When the initial uptake of MoO2Cl2 after the inhibitor butylphosphonic acid (100 Pa; a full layer wherever it stays) on bare Mo(110) versus amorphous SiO2 with 4.1 OH per nm² (precursor at 10 Pa) is calculated with transition-state theory on optB88-vdW//r2SCAN+rVV10 (no better than guessing on published processes) (remark: r2SCAN+rVV10 missed its lab check on sticking probabilities; first steps on ideal surfaces, not a film's selectivity; one patch of a glass that a learned potential made; the slab has a lower form; this approach missed its lab check on selectivity), the log10 of the uptake rate ratio of Mo(110) to SiO$_2$ at 250 °C is -26.9.